Simulation summary

Within r²SCAN+rVV10, the reaction Al-O-H* + Sn(NMe2)4 → Al-O-Sn(NMe2)3* + HNMe2 (next cycle's ligand exchange; following O-H* + AlMe3 → O-AlMe2* + CH4 and then O-AlMe2* + H2O → O-AlMe(OH)* + CH4 and then O-AlMe(OH)* + H2O → O-Al(OH)2* + CH4; the grafted Al is bonded to one O and one OH of the surface) on α-cristobalite SiO₂(101) surface with 4.9 single silanol groups/nm² (calculated in a cell of 1.63 square nanometers) (remark: the starting surface has a lower form) is found to have a length of the new Sn-O bond in the product of 1.98 Å.